{"compound": "Ba2SrCa", "space_group": "P4mm, No. 99", "system": "neutral Ba antisite on the Ca site, 32-atom supercell, elemental reference states", "method": "r2SCAN+SOC", "remark": "doubtful: it includes the strain energy of another functional's geometry", "formation energy E_f [eV]": 0.0}
{"compound": "Cu2ZnSiS3Se (010) surface", "space_group": "Cm, No. 8", "system": "11.1 Å slab", "method": "r2SCAN+D3(BJ)", "ionization potential [eV]": 5.7}
{"compound": "Li2NbF6 (11-20) surface", "space_group": "P-31m, No. 162", "system": "9.9 Å slab", "method": "r2SCAN+rVV10", "density of states N(E) averaged over approximately EF ± 0.2 eV [states/eV per atom]": 1.140}
{"compound": "CsZn4As3", "space_group": "P4/mmm, No. 123", "system": "substitutional Ra impurity at the Cs site, 1 in every 4 substituted", "method": "HSE06", "remark": "doubtful: it includes the strain energy of another functional's geometry", "energy of substitution [eV]": -0.4}
{"compound": "Y2NiIn", "system": "film, in (110) orientation,, around 7 Å in thickness, indices relative to the ordered structure's axes", "method": "rMS-RPBEl", "electron work function [eV]": 3.2}
{"compound": "VSe2", "space_group": "Cmce", "system": "sheet, 1 layer", "method": "PBEsol+DMFT", "maximum long-time d-shell magnetic moment in the paramagnetic phase [μB]": 0.670, "largest instantaneous d-electron local moment [μB]": 1.888, "QP mass enhancement": 1.748}
{"compound": "CaY2Zn2", "space_group": "P4/mbm", "system": "(100) surface, 12.3 Å film", "method": "r2SCAN", "E_surf [J m-2]": 1.0}
{"compound": "Hf4ZrC5 (100) surface", "space_group": "I4/m, No. 87", "system": "14.6 Å slab", "method": "r2SCAN", "average nearest-neighbour interatomic distance [angstrom]": 2.238, "film thickness (nucleus to nucleus) [angstrom]": 13.85, "smallest interatomic separation [angstrom]": 2.113}
{"compound": "MgPbSe2 (11-20) surface", "space_group": "R3m, No. 160", "system": "10.0 Å slab", "method": "mBEEF", "ionization potential [eV]": 5.2}
{"compound": "Mg5La2Y", "space_group": "I4/mmm", "method": "HSE06", "density of states N(E) averaged over approximately EF ± 0.2 eV [states/eV per atom]": 0.698}
{"compound": "Ba2SiS5", "space_group": "Cm, No. 8", "method": "PBEsol", "directional harmonic mean hole mass ⟨1/mh*⟩⁻¹ [mₑ]": 0.890}
{"compound": "Ga4PAsSb2", "space_group": "Amm2", "system": "neutral Ga vacancy (next to 1 As, 1 P and 2 Sb), 32-atom cell", "method": "HSE06", "calculated HOMO-LUMO energy gap ΔEHL [eV]": 0.000}